Simulation summary

| compound | space group | system | theory | remark | result |
|---|---|---|---|---|---|
| Ca$_{2}$PtAu | Amm2 | - | DFT (r2SCAN) | without LO-TO splitting | top zone-centre optical mode 206 cm-1 |
| NbS$_{2}$ | R$\bar{3}$m | -1% biaxial strain in the (0001) plane | r2SCAN+D3(BJ) | - | density of electronic states g(E) within roughly 0.2 eV on either side of the Fermi level 0.577 states/eV per atom; mean Fermi velocity ⟨v$_{F}$⟩ 4.557 10⁵ m/s; total energy per atom referenced to zero strain 2.361 meV/atom; average of the two in-plane principal stresses (tension taken as positive) -1.967 GPa |
| YZrSb | I4/mmm | - | WC | - | volume per atom 24.6 Å^3/atom |
| TaCu5 | P-62m | - | EAM (force field) | - | lowest zone-centre optic mode frequency (negative when imaginary) 101.0 cm-1 |
| PdPtH$_{6}$ | R$\bar{3}$ | +1.6% biaxial strain in the (10-10) plane, other dimensions held | hybrid DFT (HSE06) | - | theoretical band-gap energy 0.00 eV |
| Ti$_{3}$ReNi$_{2}$ | P4/mmm | +3% uniaxial strain along [100], other dimensions held | MACE-MPA-0 (machine-learned potential) | without LO-TO splitting | top zone-centre optical mode 266 cm-1 |
| W$_{2}$Cu | Fmmm | - | LDA (VWN) | - | density of electronic states g(E) within roughly 0.2 eV on either side of the Fermi level 0.617 states/eV per atom; mean Fermi velocity ⟨v$_{F}$⟩ 5.543 10⁵ m/s |
| Y2C electride | R-3m | -1.6% biaxial strain in the (0001) plane | DFT (PBEsol) | - | density of electronic states g(E) within roughly 0.2 eV on either side of the Fermi level 0.897 states/eV per atom; mean Fermi velocity ⟨v$_{F}$⟩ 2.475 10⁵ m/s; total energy per atom referenced to zero strain 6.653 meV/atom; average of the two in-plane principal stresses (tension taken as positive) -3.103 GPa |
| ordered Ba$_{0.5}$Sr$_{0.5}$Te | R$\bar{3}$m | +3% uniaxial strain along [11-20], other dimensions held | PBEsol+D3 | without LO-TO splitting | top zone-centre optical mode 135 cm-1 |
| Au$_{3}$AgCu$_{2}$ | P4/mmm | - | r2SCAN+rVV10 | - | volume per atom 15.2 Å^3/atom |
| Cd$_{3}$BeS$_{3}$Te | R3m | - | DFT (r2SCAN) | - | volume per atom 24.3 Å^3/atom |
| LaAu$_{2}$AgGa$_{2}$ | P$\bar{3}$m1 | - | MACE-MPA-0 (machine-learned potential) | - | formation enthalpy -0.54 eV per atom |
| Ca$_{4}$PCl$_{5}$ | C2/m | -1% uniaxial strain along [100] | hybrid DFT (HSE06) | - | theoretical lowest direct bandgap 2.877 eV |
| RbRhSe$_{2}$ | R$\bar{3}$m | - | rev-vdW-DF2 | - | harmonic mean of the directional hole effective masses 1.075 m_0 |
| Sc$_{2}$NbZn | P4/mmm | - | DFT (PBEsol) | - | single-crystal elastic constant C13 79.48 GPa; single-crystal elastic constant C33 128.8 GPa; single-crystal elastic constant C44 64.53 GPa; VRH Poisson's ratio 0.295; v$_{L}$ (polycrystal) 5.250 km/s; polycrystalline shear wave velocity 2.831 km/s |
| Na$_{2}$BaSnBr$_{6}$ | R3 | - | MACE-MPA-0 (machine-learned potential) | without LO-TO splitting | top zone-centre optical mode 146 cm-1 |